Computed values

rhombohedral ScInO₃ (space group #161) / PBEsol / density: 5.682 g/cm³ / mean distance to the nearest neighbour: 2.071 Å / lattice constant a: 5.402 Å / lattice constant c: 14.42 Å / mean distance from the In site to its 6 nearest neighbours: 2.197 Å
CaF2-type NiSi₂, under uniaxial strain of +3% in the [001] direction / r2SCAN / density: 4.867 g/cm³ / mean distance to the nearest neighbour: 2.336 Å / shortest distance from Si to its first shell of neighbours: 2.336 Å / longest distance from Si to its first shell of neighbours: 2.336 Å / mean transverse strain: -1.155 %; vs measured: unstrained NiSi2 (Fm-3m): density 4.828 g/cm³ (X-ray)
hexagonal Sc₂InP₃ (space group #187) / r2SCAN / density: 4.129 g/cm³ / mean distance to the nearest neighbour: 2.690 Å / lattice constant a: 3.788 Å / lattice constant c: 9.633 Å / mean distance from the In site to its 6 nearest neighbours: 2.762 Å
trigonal Cu₂ScGaO₄ (space group #164) / PBEsol / density: 5.383 g/cm³ / mean distance to the nearest neighbour: 1.884 Å / lattice constant a: 3.092 Å / lattice constant c: 11.39 Å / mean distance from the Sc site to its 6 nearest neighbours: 2.079 Å
fluorite-type SrCl₂ (space group #225), (001)-plane biaxial strain: -2% / PBEsol / density: 3.289 g/cm³ / mean distance to the nearest neighbour: 2.963 Å / shortest distance from Sr to its first shell of neighbours: 2.963 Å / longest distance from Sr to its first shell of neighbours: 2.963 Å / strain normal to the (001) plane: 1.201 %; vs measured: unstrained SrCl2 (Fm-3m): density 3.094 g/cm³
hexagonal TiSiC₂ (space group #187) / r²SCAN+rVV10 / density: 3.619 g/cm³ / mean distance to the nearest neighbour: 1.908 Å / lattice constant a: 3.305 Å / lattice constant c: 4.848 Å / mean distance from the Ti site to its 3 nearest neighbours: 1.908 Å
cubic Ca₂TiSiO₆ (space group #225), under uniaxial strain of +1.2% in the [001] direction / PBE / density: 3.972 g/cm³ / mean distance to the nearest neighbour: 1.979 Å / shortest distance from Ti to its first shell of neighbours: 1.943 Å / longest distance from Ti to its first shell of neighbours: 1.971 Å / mean transverse strain: -0.315 %
Ga6NAs5 (space group P3m1) / PBEsol / density: 5.379 g/cm³ / mean distance to the nearest neighbour: 2.321 Å / lattice constant a: 3.879 Å / lattice constant c: 19.12 Å / mean distance from the N site to its 4 nearest neighbours: 2.201 Å
rhombohedral Li₂GeMoS₆ (space group #148) / r2SCAN / density: 3.496 g/cm³ / mean distance to the nearest neighbour: 2.393 Å / lattice constant a: 6.154 Å / lattice constant c: 16.29 Å / mean distance from the S site to its 3 nearest neighbours: 2.404 Å
MgHgSe2 (space group P3m1) / PBE / density: 5.514 g/cm³ / mean distance to the nearest neighbour: 2.636 Å / lattice constant a: 4.350 Å / lattice constant c: 7.037 Å / mean distance from the Hg site to its 4 nearest neighbours: 2.696 Å
CdI2-type MgBr₂ / PBE+D3(BJ) / density: 3.858 g/cm³ / mean distance to the nearest neighbour: 2.672 Å / lattice constant a: 3.818 Å / lattice constant c: 6.278 Å / mean distance from the Br site to its 3 nearest neighbours: 2.672 Å; vs measured: density 3.72 g/cm³ (given as specific gravity), a = 3.822, c = 6.269 Å (hexagonal)
HfSiO4 (space group I-4m2) / LDA / density: 6.805 g/cm³ / mean distance to the nearest neighbour: 1.818 Å / lattice constant a: 3.682 Å / lattice constant c: 9.739 Å / mean distance from the Si site to its 6 nearest neighbours: 1.821 Å; vs measured: HfSiO4 (phase not stated): density 6.97 g/cm³
cubic BaTiO₃, (110)-plane biaxial strain: -3% / PBEsol / density: 6.450 g/cm³ / mean distance to the nearest neighbour: 2.105 Å / shortest distance from Ti to its first shell of neighbours: 1.926 Å / longest distance from Ti to its first shell of neighbours: 1.975 Å / strain normal to the (110) plane: 1.854 %; vs measured: unstrained BaTiO3 (cubic perovskite, Pm-3m): density 6 g/cm³ (approximate)
orthorhombic RuTiO₄ (space group #65) / PBEsol / density: 5.641 g/cm³ / mean distance to the nearest neighbour: 1.954 Å / lattice constant a: 6.475 Å / lattice constant b: 6.583 Å / lattice constant c: 2.941 Å / mean distance from the Ru site to its 6 nearest neighbours: 1.969 Å
TaSnC2 (space group P-4m2) / PBEsol / density: 8.895 g/cm³ / mean distance to the nearest neighbour: 2.111 Å / lattice constant a: 3.479 Å / lattice constant c: 4.992 Å / mean distance from the Ta site to its 4 nearest neighbours: 2.079 Å
half-Heusler ScPdSb (space group #216), (110)-plane biaxial strain: +2.25% / PBEsol / density: 7.096 g/cm³ / mean distance to the nearest neighbour: 2.725 Å / shortest distance from Sc to its first shell of neighbours: 2.721 Å / longest distance from Sc to its first shell of neighbours: 2.777 Å / strain normal to the (110) plane: -1.826 %